DFT results

compound	space group	case	functional	result
NbS2 (niobium disulphide)	C2/m	-	SCAN	density of states within about 0.4 eV of the Fermi energy 0.511 states/eV per atom
Al2ZnHf	Cmmm	-	rev-vdW-DF2	density of states within about 0.4 eV of the Fermi energy 0.275 states/eV per atom
MgPd2Pt2	Immm	-	LAK	density of states within about 0.4 eV of the Fermi energy 0.850 states/eV per atom
Ir3Sn2Pb	R32	-	r2SCAN+SOC	density of states within about 0.4 eV of the Fermi energy 0.515 states/eV per atom; energy of mixing ΔE_mix (reference states: IrSn and IrPb, both in space group P63/mmc) 2.790 meV/atom
Sc5Y3O4	C2	-	GGA-PBEsol	density of states within about 0.4 eV of the Fermi energy 0.743 states/eV per atom
PbSnNb10	C2/m	-2.25% uniaxial strain along [100], other dimensions held	HSE06 hybrid DFT	density of states within about 0.4 eV of the Fermi energy 0.621 states/eV per atom; elastic strain energy 7.122 meV/atom; uniaxial stress (tension positive) -5.545 GPa
InCuGe2O6	R3	-	r2SCAN+rVV10	density of states within about 0.4 eV of the Fermi energy 0.645 states/eV per atom
WTe3Se8	R-3m	-	HSE06 hybrid DFT	density of states within about 0.4 eV of the Fermi energy 0.297 states/eV per atom
Sn5GeSi3C3	Cm	+1% biaxial strain in the (010) plane	GGA-PBEsol	density of states within about 0.4 eV of the Fermi energy 0.143 states/eV per atom; elastic strain energy 2.294 meV/atom; avg. in-plane stress (+ = tension) 1.777 GPa
In3ZrHf2Mg6	C2/m	at 2 GPa	r2SCAN meta-GGA	density of states within about 0.4 eV of the Fermi energy 0.406 states/eV per atom
Cr2MnMo3V6	Cmmm	+2.4% uniaxial strain along [010], other dimensions held	r2SCAN+rVV10	density of states within about 0.4 eV of the Fermi energy 0.784 states/eV per atom; elastic strain energy 7.406 meV/atom; uniaxial stress (tension positive) 7.321 GPa
Mo3WNb	Cmcm	-	DFT-LDA	density of states within about 0.4 eV of the Fermi energy 0.497 states/eV per atom